DFT results

Formula, Symmetry, Theory, Result
K3Pu3TeS8, No. 166, r2SCAN+rVV10, average Bader charge of K 0.82 e; average Bader charge of Pu 1.82 e; average Bader charge of Te 1.27 e; average Bader charge of S -1.15 e
1T-platinum(IV) sulfide, No. 164, r2SCAN+rVV10, average Bader charge of Pt 0.53 e; average Bader charge of S -0.26 e
phenacite (beryllium silicate), -, r2SCAN, average Bader charge of Be 1.77 e; average Bader charge of Si 3.33 e; average Bader charge of O -1.72 e
La3AlC3, No. 51, r2SCAN+rVV10, average Bader charge of La 1.52 e; average Bader charge of Al -0.20 e; average Bader charge of C -1.45 e
Rh2PdInB, P4/mmm, r2SCAN, average Bader charge of Rh -0.32 e; average Bader charge of Pd -0.26 e; average Bader charge of In 0.84 e; average Bader charge of B 0.06 e
tin(II) sulfide (SnS), No. 160, r2SCAN+rVV10, average Bader charge of Sn 1.04 e; average Bader charge of S -1.04 e
Rb2KVCl6, No. 12, r2SCAN+U+rVV10, average Bader charge of Rb 0.88 e; average Bader charge of K 0.84 e; average Bader charge of V 1.81 e; average Bader charge of Cl -0.74 e
LaTaN2, No. 62, r2SCAN, average Bader charge of La 1.58 e; average Bader charge of Ta 1.96 e; average Bader charge of N -1.77 e
SrCu2SbAs, P4/nmm, r2SCAN, average Bader charge of Sr 1.42 e; average Bader charge of Cu -0.03 e; average Bader charge of Sb -0.74 e; average Bader charge of As -0.62 e
Eu2PI, R-3m, r2SCAN+rVV10, average Bader charge of Eu 1.37 e; average Bader charge of P -1.91 e; average Bader charge of I -0.84 e
TiTa3C2As2, No. 156, r2SCAN, average Bader charge of Ti 1.57 e; average Bader charge of Ta 1.62 e; average Bader charge of C -2.01 e; average Bader charge of As -1.21 e
LuAuSi, No. 187, r2SCAN, average Bader charge of Lu 1.72 e; average Bader charge of Au -1.50 e; average Bader charge of Si -0.22 e
NiSbAs, Pmn21, r2SCAN, average Bader charge of Ni -0.10 e; average Bader charge of Sb 0.31 e; average Bader charge of As -0.21 e
Ni5Pt, P-62m, r2SCAN, average Bader charge of Ni 0.13 e; average Bader charge of Pt -0.67 e
Bi2SnS4, R-3m, r2SCAN+rVV10, average Bader charge of Bi 1.30 e; average Bader charge of Sn 1.09 e; average Bader charge of S -0.92 e
Cs6H2BrF3, No. 12, r2SCAN+rVV10, average Bader charge of Cs 0.84 e; average Bader charge of H -0.77 e; average Bader charge of Br -0.81 e; average Bader charge of F -0.89 e
BaMg2Au4Al, No. 166, r2SCAN, average Bader charge of Ba 1.31 e; average Bader charge of Mg 1.58 e; average Bader charge of Au -1.55 e; average Bader charge of Al 1.74 e
Sr3BiGaO6, No. 14, r2SCAN, average Bader charge of Sr 1.59 e; average Bader charge of Bi 1.64 e; average Bader charge of Ga 1.96 e; average Bader charge of O -1.40 e
Lu3Ni6Si2, No. 229, r2SCAN, average Bader charge of Lu 1.45 e; average Bader charge of Ni -0.57 e; average Bader charge of Si -0.38 e
YRh4Ga6, No. 187, r2SCAN, average Bader charge of Y 1.78 e; average Bader charge of Rh -1.02 e; average Bader charge of Ga 0.38 e
Sr2PtZn7, No. 115, r2SCAN, average Bader charge of Sr 1.39 e; average Bader charge of Pt -1.17 e; average Bader charge of Zn -0.23 e
K5CoO2Te, No. 123, r2SCAN+rVV10, average Bader charge of K 0.78 e; average Bader charge of Co 0.27 e; average Bader charge of O -1.32 e; average Bader charge of Te -1.51 e
Y4Ni3Ag, Pmm2, r2SCAN, average Bader charge of Y 1.51 e; average Bader charge of Ni -1.51 e; average Bader charge of Ag -1.50 e
CaAg4Sn12, Im-3, r2SCAN, average Bader charge of Ca 1.45 e; average Bader charge of Ag -0.57 e; average Bader charge of Sn 0.07 e
TlCdMoF6, No. 163, r2SCAN+U, average Bader charge of Tl 0.93 e; average Bader charge of Cd 1.51 e; average Bader charge of Mo 2.16 e; average Bader charge of F -0.77 e
Ti5Ni2Ge, No. 140, r2SCAN, average Bader charge of Ti 1.07 e; average Bader charge of Ni -1.62 e; average Bader charge of Ge -2.10 e
SrMgPt2Ga4, Amm2, r2SCAN, average Bader charge of Sr 1.33 e; average Bader charge of Mg 1.58 e; average Bader charge of Pt -1.68 e; average Bader charge of Ga 0.11 e
BaNiCuSi, No. 164, r2SCAN, average Bader charge of Ba 1.16 e; average Bader charge of Ni -0.49 e; average Bader charge of Cu -0.32 e; average Bader charge of Si -0.35 e
MoPd2Pt3, Cmmm, r2SCAN, average Bader charge of Mo 1.25 e; average Bader charge of Pd -0.05 e; average Bader charge of Pt -0.38 e
MgZn2-type HoTc2, -, r2SCAN, average Bader charge of Ho 1.43 e; average Bader charge of Tc -0.72 e
Cs2HAsO4·2H2O, P21/c, r2SCAN, average Bader charge of Cs 0.91 e; average Bader charge of H 0.62 e; average Bader charge of As 2.78 e; average Bader charge of O -1.28 e
LaMnAs2, No. 129, r2SCAN, average Bader charge of La 1.57 e; average Bader charge of Mn 0.61 e; average Bader charge of As -1.09 e